Calculated properties

crystal & symmetry & case & functional & remark & result \\
\hline
monoclinic ZrO$_2$ & P2$_1$/c, monoclinic & N in an interstitial position ($\mathrm{N_{i}}$), net spin 0 μB at charge +1 and 1 μB at charge 0, in a metastable form at charge +1 & hybrid DFT (HSE06) & one charge is never the lowest (negative U) & transition level above valence band (+1/0) 2.49 eV; transition level below conduction band (+1/0) 2.80 eV \\
gaseous PMe2(NiPr2) & - & name: (diisopropylamino)dimethylphosphine & binary-encounter-Bethe (BEB) theory on G0W0 levels//ωB97X-D3(BJ) & not checked against measurements & electron energy at the peak of the ionization cross section 70 eV \\
c-BN & - & defect pair of a C substitutional on N and a Si substitutional on B ($\mathrm{C_{N}}$–$\mathrm{Si_{B}}$), charge +1, spin 1/2, about C3v symmetry, nucleus: N with 4 B at 1.56 Å, 4.95 Å from the atom with the most spin, mean of 3 alike & PBEsol on HSE06 geometries & probably depends on the cell's size & isotropic ¹⁴N hyperfine coupling a 0.56 MHz; axial ¹⁴N hyperfine coupling b (A∥ = a + 2b) 0.91 MHz; quadrupole coupling eQVzz/h of ¹⁴N 0.09 MHz; net spin on the atom (in its Voronoi cell) 0.014 electrons \\
MFM capacitor at 0 V (ferroelectric: tetragonal P4mm BaTiO$_3$ (001), both electrodes: Fe (001)) & - & 16 cation planes thick, ending in TiO2 below and BaO above, bcc Fe strained to fit the film, abrupt single-domain model, polarized away from the top interface, reached by spontaneous reversal from the opposite polarity, planes counted from the interface that the polarization points away from & r2SCAN+rVV10 & not checked against measurements & out-of-plane polar cation-anion offset in cation plane 7 0.12 Å; out-of-plane polar cation-anion offset in cation plane 8 0.14 Å; out-of-plane polar cation-anion offset in cation plane 9 0.12 Å; out-of-plane polar cation-anion offset in cation plane 10 0.13 Å; out-of-plane polar cation-anion offset in cation plane 11 0.11 Å; out-of-plane polar cation-anion offset in cation plane 12 0.13 Å \\